Computed values

formula & space group & system & functional & remark & result \\
\hline
Y3Cu2Al & #123 & neutral antisite Cu on the Al sublattice (Cu_Al), calculated in a cell of 24 atoms & r2SCAN & - & mean density of states in a window of roughly ±0.4 eV centred on EF 0.656 states/eV per atom \\
TiCr2 & #227 & substitutional Cu impurity at the Cr site (Cu_Cr), 1/16 substitution & r²SCAN-L & - & mean density of states in a window of roughly ±0.4 eV centred on EF 0.848 states/eV per atom \\
Pd3Se8 & #148 & - & r²SCAN+rVV10 & - & mean density of states in a window of roughly ±0.4 eV centred on EF 0.547 states/eV per atom \\
Ba2Pt5Si & I4mm & Pb substituting for Si, 1 in 4 & optB88-vdW & - & mean density of states in a window of roughly ±0.4 eV centred on EF 0.371 states/eV per atom \\
TiPt8 & #139 & - & LDA & - & mean density of states in a window of roughly ±0.4 eV centred on EF 0.841 states/eV per atom \\
PdNi3Ga3Al & #146 & neutral antisite Ni on the Al sublattice (Ni_Al), calculated in a cell of 32 atoms & HISS & - & mean density of states in a window of roughly ±0.4 eV centred on EF 0.325 states/eV per atom \\
YPd5Te & P4/mmm & - & PBEsol+SOC & - & mean density of states in a window of roughly ±0.4 eV centred on EF 0.360 states/eV per atom \\
La2NiAl4Ge2 & I4/mmm & Ca substituting for La, 1 in 8 & PBEsol & doubtful: it relaxed to a cell whose proportions differ from the given one's by over 8% & mean density of states in a window of roughly ±0.4 eV centred on EF 0.434 states/eV per atom \\
W3MoCu2Al10 & #123 & - & r²SCAN+SOC & - & mean density of states in a window of roughly ±0.4 eV centred on EF 0.128 states/eV per atom \\
NbP & #11 & - & r2SCAN & - & mean density of states in a window of roughly ±0.4 eV centred on EF 0.490 states/eV per atom \\
güggenite (MgCu2O3) & - & substitutional P impurity at the Mg site (P_Mg), 1/8 substitution & r²SCAN+D3(BJ)-ATM & - & mean density of states in a window of roughly ±0.4 eV centred on EF 0.428 states/eV per atom \\
Ag3Al5 & #10 & neutral antisite Ag on the Al sublattice (Ag_Al) (next to 4 Ag and 8 Al), calculated in a cell of 32 atoms & HSE06 & - & mean density of states in a window of roughly ±0.4 eV centred on EF 0.272 states/eV per atom \\
rock-salt CeN & - & - & r2SCAN & - & mean density of states in a window of roughly ±0.4 eV centred on EF 1.409 states/eV per atom \\
MoNi2 & #191 & substitutional Pt impurity at the Ni site (Pt_Ni), 1/24 substitution & PBEsol & - & mean density of states in a window of roughly ±0.4 eV centred on EF 1.115 states/eV per atom \\
ScTiCu4Al2 & #123 & neutral antisite Cu on the Al sublattice (Cu_Al) (8-fold site), calculated in a cell of 32 atoms & OFR2 & - & mean density of states in a window of roughly ±0.4 eV centred on EF 0.372 states/eV per atom \\
mitrofanovite Pt3Te4 & - & substitutional Lu impurity at the Pt site (Lu_Pt) (next to 6 Te), 1/21 substitution & v2-sregTM & - & mean density of states in a window of roughly ±0.4 eV centred on EF 0.387 states/eV per atom \\
Zn2SeO3 & #224 & - & PBEsol & - & mean density of states in a window of roughly ±0.4 eV centred on EF 0.819 states/eV per atom \\
Y2AlFeI2 & #8 & - & LDA & - & mean density of states in a window of roughly ±0.4 eV centred on EF 0.743 states/eV per atom; electron spin polarization in an energy window around EF -15.15 %; largest single-site spin moment (m_max) 0.580 μB \\
Ti3Ge & #223 & neutral Ti vacancy defect (Vac_Ti), calculated in a cell of 32 atoms & PBEsol & - & mean density of states in a window of roughly ±0.4 eV centred on EF 1.329 states/eV per atom \\
HfTa3C4 & #65 & neutral Ta vacancy defect (Vac_Ta) (site 1 of 2), calculated in a cell of 32 atoms & r2SCAN & - & mean density of states in a window of roughly ±0.4 eV centred on EF 0.218 states/eV per atom \\
rock-salt ScS & Fm-3m & Ga substituting for Sc, 1 in 16 & r2SCAN & - & mean density of states in a window of roughly ±0.4 eV centred on EF 0.481 states/eV per atom \\
Sc3Ir3BGe2 & #157 & - & PBEsol & - & mean density of states in a window of roughly ±0.4 eV centred on EF 0.306 states/eV per atom \\
ordered YAs0.5Sb0.5 & #166 & substitutional Pb impurity at the Y site (Pb_Y), 1/14 substitution & HSE06 & - & mean density of states in a window of roughly ±0.4 eV centred on EF 0.173 states/eV per atom \\
Au2Ag & #62 & - & vdW-DF-C09 & - & mean density of states in a window of roughly ±0.4 eV centred on EF 0.263 states/eV per atom \\
PtPd4Ni4 & #139 & neutral Ni vacancy defect (Vac_Ni), calculated in a cell of 27 atoms & r2SCAN & - & mean density of states in a window of roughly ±0.4 eV centred on EF 0.981 states/eV per atom; electron spin polarization in an energy window around EF -65.68 %; cell spin magnetic moment 15.77 μB; largest single-site spin moment (m_max) 1.116 μB \\
CaC6 & P63/mmc & - & HSEsol & - & mean density of states in a window of roughly ±0.4 eV centred on EF 0.177 states/eV per atom; polycrystalline shear modulus in the Voigt-Reuss-Hill approximation 108.3 GPa; VRH Young's modulus 268.0 GPa; second-order elastic constant C11 783.4 GPa; second-order elastic constant C12 102.9 GPa; second-order elastic constant C13 39.21 GPa \\
AgAl6 & #166 & - & r2SCAN & - & mean density of states in a window of roughly ±0.4 eV centred on EF 0.315 states/eV per atom \\
Cr3W3Pt2 & R32 & - & OFR2 & - & mean density of states in a window of roughly ±0.4 eV centred on EF 0.861 states/eV per atom; electron spin polarization in an energy window around EF -5.36 %; largest single-site spin moment (m_max) 1.210 μB \\
Pd7Te & Fm-3m & - & r2SCAN & - & mean density of states in a window of roughly ±0.4 eV centred on EF 1.209 states/eV per atom \\
Ir6CoGa5 & #71 & neutral Ga vacancy defect (Vac_Ga) (site 2 of 3), calculated in a cell of 24 atoms & OFR2 & - & mean density of states in a window of roughly ±0.4 eV centred on EF 0.483 states/eV per atom; electron spin polarization in an energy window around EF -8.99 %; cell spin magnetic moment 3.985 μB; largest single-site spin moment (m_max) 1.672 μB \\
ZrTi6Ge4 & C2/m & Si substituting for Ge (10-fold site), 1 in 12 & r2SCAN & - & mean density of states in a window of roughly ±0.4 eV centred on EF 0.896 states/eV per atom \\
Mg4Pd5Bi4 & R3m & In substituting for Mg (13-fold site), 6.25% In & r²SCAN+SOC & - & mean density of states in a window of roughly ±0.4 eV centred on EF 0.345 states/eV per atom \\